{"compound": "NiCuAl", "space_group": "Cmcm", "method": "PET-OMat-S (machine-learned potential)", "remark": "doubtful: it relaxed to a cell whose proportions differ from the given one's by over 8%", "minimum optical phonon frequency ω_min at the Γ point (imaginary modes negative) [cm⁻¹]": 59.39}
{"compound": "monoclinic PbZn2HgSe2Te2", "space_group": "#8", "method": "LDA", "heat of formation [eV/atom]": -0.3}